Task: estimate the r2SCAN + SOC result for conduction-band electrons in HfIn3F7 [Cm, #8].
Answer: thermoelectric power at 600 K and a carrier density of 1e+18 cm⁻³ -607 μV K⁻¹, thermoelectric power at 600 K and a carrier density of 1e+19 cm⁻³ -410 μV K⁻¹, thermoelectric power at 600 K and a carrier density of 1e+20 cm⁻³ -216 μV K⁻¹ and thermoelectric power at 600 K and a carrier density of 1e+21 cm⁻³ -68 μV K⁻¹

Q: What does HSE06 + SOC give for conduction-band electrons in MgCa2O3 [P-3m1, #164]?
A: The thermoelectric power at 600 K and a carrier density of 1e+18 cm⁻³ is -642 μV K⁻¹, the thermoelectric power at 600 K and a carrier density of 1e+19 cm⁻³ is -445 μV K⁻¹, the thermoelectric power at 600 K and a carrier density of 1e+20 cm⁻³ is -251 μV K⁻¹ and the thermoelectric power at 600 K and a carrier density of 1e+21 cm⁻³ is -94 μV K⁻¹.

Task: estimate the r2SCAN + SOC result for conduction-band electrons in Gd2S3-type Y2O3.
Answer: thermoelectric power at 600 K and a carrier density of 1e+18 cm⁻³ -536 μV K⁻¹, thermoelectric power at 600 K and a carrier density of 1e+19 cm⁻³ -340 μV K⁻¹, thermoelectric power at 600 K and a carrier density of 1e+20 cm⁻³ -157 μV K⁻¹ and thermoelectric power at 600 K and a carrier density of 1e+21 cm⁻³ -41 μV K⁻¹

Q: What does HSE06 + SOC give for p-type carriers in Ni2In-type CaF2?
A: The thermoelectric power at 600 K and a carrier density of 1e+18 cm⁻³ is 775 μV K⁻¹, the thermoelectric power at 600 K and a carrier density of 1e+19 cm⁻³ is 577 μV K⁻¹, the thermoelectric power at 600 K and a carrier density of 1e+20 cm⁻³ is 381 μV K⁻¹ and the thermoelectric power at 600 K and a carrier density of 1e+21 cm⁻³ is 199 μV K⁻¹.

Task: estimate the HSE06 + SOC result for conduction-band electrons in Ruddlesden–Popper Sn2Ba3O7.
Answer: thermoelectric power at 600 K and a carrier density of 1e+18 cm⁻³ -462 μV K⁻¹, thermoelectric power at 600 K and a carrier density of 1e+19 cm⁻³ -268 μV K⁻¹ and thermoelectric power at 600 K and a carrier density of 1e+20 cm⁻³ -106 μV K⁻¹

Q: What does r2SCAN + SOC give for conduction-band electrons in SnPO3F [P2_1/c, #14]?
A: The thermoelectric power at 600 K and a carrier density of 1e+18 cm⁻³ is -535 μV K⁻¹, the thermoelectric power at 600 K and a carrier density of 1e+19 cm⁻³ is -338 μV K⁻¹, the thermoelectric power at 600 K and a carrier density of 1e+20 cm⁻³ is -156 μV K⁻¹ and the thermoelectric power at 600 K and a carrier density of 1e+21 cm⁻³ is -42 μV K⁻¹.

Q: What does r2SCAN + SOC give for p-type carriers in trirutile ZnSb2O6?
A: The thermoelectric power at 600 K and a carrier density of 1e+18 cm⁻³ is 802 μV K⁻¹, the thermoelectric power at 600 K and a carrier density of 1e+19 cm⁻³ is 603 μV K⁻¹, the thermoelectric power at 600 K and a carrier density of 1e+20 cm⁻³ is 405 μV K⁻¹ and the thermoelectric power at 600 K and a carrier density of 1e+21 cm⁻³ is 208 μV K⁻¹.

Q: What does HSE06 + SOC give for p-type carriers in Sr4AsNTe [Cmcm, #63]?
A: The thermoelectric power at 600 K and a carrier density of 1e+18 cm⁻³ is 582 μV K⁻¹, the thermoelectric power at 600 K and a carrier density of 1e+19 cm⁻³ is 386 μV K⁻¹, the thermoelectric power at 600 K and a carrier density of 1e+20 cm⁻³ is 205 μV K⁻¹ and the thermoelectric power at 600 K and a carrier density of 1e+21 cm⁻³ is 73 μV K⁻¹.

Task: estimate the HSE06 + SOC result for electrons in Ba4Nb2O9 [P63/m].
Answer: thermoelectric power at 600 K and a carrier density of 1e+18 cm⁻³ -684 μV K⁻¹, thermoelectric power at 600 K and a carrier density of 1e+19 cm⁻³ -486 μV K⁻¹, thermoelectric power at 600 K and a carrier density of 1e+20 cm⁻³ -290 μV K⁻¹ and thermoelectric power at 600 K and a carrier density of 1e+21 cm⁻³ -110 μV K⁻¹

Q: What does r2SCAN + SOC give for p-type carriers in thortveitite-type V2Cd2O7?
A: The thermoelectric power at 600 K and a carrier density of 1e+18 cm⁻³ is 761 μV K⁻¹, the thermoelectric power at 600 K and a carrier density of 1e+19 cm⁻³ is 563 μV K⁻¹, the thermoelectric power at 600 K and a carrier density of 1e+20 cm⁻³ is 367 μV K⁻¹ and the thermoelectric power at 600 K and a carrier density of 1e+21 cm⁻³ is 186 μV K⁻¹.

Task: estimate the HSE06 + SOC result for conduction-band electrons in SrNH [Pnma, #62].
Answer: thermoelectric power at 600 K and a carrier density of 1e+18 cm⁻³ -621 μV K⁻¹, thermoelectric power at 600 K and a carrier density of 1e+19 cm⁻³ -423 μV K⁻¹, thermoelectric power at 600 K and a carrier density of 1e+20 cm⁻³ -232 μV K⁻¹ and thermoelectric power at 600 K and a carrier density of 1e+21 cm⁻³ -83 μV K⁻¹

Task: estimate the r2SCAN + SOC result for holes in Ba3CdTa2O9 [P-3m1].
Answer: thermoelectric power at 600 K and a carrier density of 1e+18 cm⁻³ 822 μV K⁻¹, thermoelectric power at 600 K and a carrier density of 1e+19 cm⁻³ 624 μV K⁻¹, thermoelectric power at 600 K and a carrier density of 1e+20 cm⁻³ 426 μV K⁻¹ and thermoelectric power at 600 K and a carrier density of 1e+21 cm⁻³ 235 μV K⁻¹